Computed values

- FeAl₆Ge₂ [#157], silicon on the germanium site, 1 in 12: r2SCAN meta-GGA (remark: doubtful: the cells may differ in a second way, such as a distortion that only some of them made, so their differences needn't come from the stated change) doped-site bond distance d_avg, averaged over the 9 nearest neighbours 2.681 angstrom
- Ruddlesden–Popper Sr3Ti2O7 [I4/mmm], Ir substituting for Sr (9-fold site), 1 in 12: HSE06 hybrid DFT (remark: doubtful: the result may have an error that comes from the set-up or the analysis) doped-site bond distance d_avg, averaged over the 9 nearest neighbours 2.722 angstrom